We ran DFT (r2SCAN) on a neutral vacant Sn site (Va$_\text{Sn}$) in Ba$_3$ZrSn$_2$O$_9$ (P$\bar{3}$m1) (45-atom cell, from the pure elements) and found that its formation enthalpy is 12.10 eV. When a neutral Ag-on-Zr antisite (Ag$_\text{Zr}$) in ZrAg (R$\bar{3}$m) (32-atom cell, Zr-rich) is calculated with PET-MAD-S 1.6 (machine-learned potential), the formation enthalpy is -0.71 eV.